one-shot HSE06 on r²SCAN+rVV10 orbitals and geometries predicts that a free-standing (110) film of 6 cation layers cut from rutile (P42/mnm) GeO2 (2×1 cell, bare, doped with 1 Si for Ge per 36 Å² cell, dopants in the outermost cation layer) (remark: not checked against measurements; the k-mesh can miss a band edge) has an ionisation energy (face near the dopants) of 9.05 eV, an ionisation energy (far face) of 8.93 eV, an electron affinity (face near the dopants) of 5.83 eV, an electron affinity (far face) of 5.70 eV and a computed band gap (counting any surface states) of 3.22 eV.
HISS + transition-state theory with r²SCAN prefactors predicts that interstitial H in amorphous Ga-Zn oxide (Ga:Zn = 1:5) (150-atom sample no. 2) (remark: a learned potential made the glass; the activation energy is too high, to judge by measurements) has a log10 of the defect's diffusivity in cm²/s (charge +1, at 100 °C) of -23.2, a log10 of the defect's diffusivity in cm²/s (charge +1, at 200 °C) of -18.4, a log10 of the defect's diffusivity in cm²/s (charge +1, at 300 °C) of -15.2 and a log10 of the defect's diffusivity in cm²/s (charge +1, at 400 °C) of -13.0.
HISS predicts that N(O) in ferroelectric orthorhombic HfO2 (O site with Hf coordination number 4 and average bond distance 2.18 Å, supercell moment 0 μB for charge +5, 1 μB for charge +4, metastable atomic arrangement for charge +5) (remark: it has rearranged away from the named sites; one charge is never the lowest (negative U); an unsure charge correction; a lower structure may be missing; such values missed their lab check) has an emission width at 0 K (electron capture at charge +5) of 0.59 eV.
r²SCAN on HSE06 geometries gives Ir(Sn) in tetragonal rutile SnO2 (charge +2, spin 1/2, about D2h symmetry, nucleus: O with 1 Ir at 1.87 Å and 2 Sn at 2.24 Å, 1.87 Å from the atom with the most spin, mean of 2 alike) (remark: in a test radical the isotropic part was over 25% off the all-electron value) an isotropic ¹⁷O hyperfine coupling a of 1.65 MHz and an axial ¹⁷O hyperfine coupling b (A∥ = a + 2b) of 12.1 MHz.
HISS predicts that Cu(La) in hexagonal La2O3 (space group P-3m1) (spin-polarized, total moment 1 μB at charge state +1 and 0 μB at charge state 0) (remark: it has rearranged away from the named sites; the same atoms are lower as another defect; the host also self-traps holes; such barriers missed their lab check, and real ones can be far lower) has a Marcus capture barrier (hole capture at charge 0) of 0.00 eV.
optB86b-vdW on r²SCAN geometries predicts that Hf on Nb's site in NbC (space group Fm-3m) (rich limits set by the pure elements or spontaneous vacancies, ignoring other compounds) (remark: not checked against measurements) has a solution energy (Nb-rich, Hf from bulk Hf) of -2.04 eV and a solution energy (C-rich, Hf from bulk Hf) of -2.17 eV.
r²SCAN-D4/SMD//B3LYP-D4 gives H2O2-induced Ge–Si bond oxidation with F⁻ participation in aqueous medium for a cluster mimicking SiGe (Ge(SiH3)3-SiH3) (3 further explicit waters, etchant at 1 mol/L, its parts already together, a third alternative to the lowest path found, multistep oxidation) (remark: this method missed its lab check; ωB97M-V's barriers for Ge and SiGe are far above those from measured etch rates) a Gibbs energy barrier at 25 °C (largest rise from the reactants or any minimum reached first) of 63.8 kJ/mol.
r²SCAN + T-matrix and Boltzmann transport gives Mg(i) in α-Ga2O3 (defect charge +2, conc. 1E20 cm-3, w/o free-carrier scattering, directional avg.) (remark: this method missed its lab check on dopants that give free carriers; the defect's scattering is probably a little low) a reduction of the lattice thermal conductivity at 300 K of 18 % and an added thermal resistivity at 300 K of 13 m K/kW.
optB88-vdW on rev-vdW-DF2 geometries gives an ordered monolayer of the carboxylic acid C7H5F9O2 (R-COOH → RCOO* + ½ H2, R = 1H,1H,2H,2H-perfluorohexyl) on bare Mo(110) (2.38 molecules per nm², 1 per cell) (remark: this kind of calculation missed its lab check; such changes were mostly too negative; noisy by about 0.05 eV; a carboxylate has bent over, and binds through its carbon too) a change in work function on coating of 0.47 eV.
r²SCAN+rVV10 on rev-vdW-DF2 geometries predicts that an ordered monolayer of the carboxylic acid C11H5F17O2 (R-COOH → RCOO* + H*, R = 1H,1H,2H,2H-perfluorodecyl, H* on a surface anion) on bare monoclinic ZrO2(001) (3.73 molecules per nm², 1 per cell) (remark: this kind of calculation missed its lab check; such changes were mostly too negative; the surface may rebuild to a lower form; includes a rearrangement of the surface) has a change in work function on coating (the step in the vacuum level, with no band bending) of 0.28 eV.
DFT (r2SCAN) gives Hf0.75Zr0.25O2:Ge (6.25 cat%) in the monoclinic P21/c phase (σ = 0, single SQS configuration, Hf23Zr7Ge2O64) (remark: not checked against measurements) a mean optical permittivity of 4.59.
rev-vdW-DF2 gives Ti(C6H6)2* → Ti(C6H6)* + C6H6* on C54-TiSi2(111) (Si-terminated) with 8.8 Si/nm² preadsorbed (supercell area of 1.82 nm²) (remark: this method missed its lab check on clean surfaces' barriers; the search may have missed a lower arrangement of the layer; DFT didn't follow the whole path; the clean surface's value is doubtful) an energy of the transition state less that on the clean surface, both relative to the gas of -0.80 eV.
hybrid DFT (HSE06) predicts that K on Zn's site in wurtzite ZnO (space group P63mc) (charge 0, spin 1/2, about Cs symmetry, nucleus: Zn with 4 O at 1.96 to 1.99 Å, 3.34 Å from the atom with the most spin, mean of 2 alike) (remark: the isotropic part lacks core polarization) has an isotropic ⁶⁷Zn hyperfine coupling a of -1.07 MHz and an axial ⁶⁷Zn hyperfine coupling b (A∥ = a + 2b) of 0.09 MHz.
PBEsol (partly with r²SCAN force constants) + T-matrix and Boltzmann transport gives Pb(Mg) in rock-salt MgO ([defect] = 1×10²⁰ cm⁻³, q = +2, ignoring scattering from mobile carriers) (remark: the same calculation in r2SCAN missed its lab check on dopants that give free carriers; the defect's scattering is probably a little low) a lattice thermal conductivity at 300 K (free paths limited by boundaries to 20 nm) of 15.6 W/(m K), a lattice thermal conductivity at 300 K (free paths limited by boundaries to 100 nm) of 22.8 W/(m K) and a lattice thermal conductivity at 300 K (free paths limited by boundaries to 1000 nm) of 28.3 W/(m K).
r²SCAN+rVV10 gives the band of the bend of SiH bonded to Ge and two Si (2 modes per cell) at the reacting site before the step SiH2Cl* → SiH* + HCl(g) (at two bonded surface atoms (Ge-SiH2Cl and Ge-H)) on H-terminated Si(110) (apart from the reaction site) (1.3 nm² surface cell) (remark: not checked against measurements) an infrared intensity (per cell, field normal to the surface) of 1.3 km/mol.
optB86b-vdW on r²SCAN geometries predicts that Re(Zr) in orthorhombic ZrSi2 (space group Cmcm) (remark: not checked against measurements) has a solution energy (against bulk Re and bulk Zr) of 3.35 eV.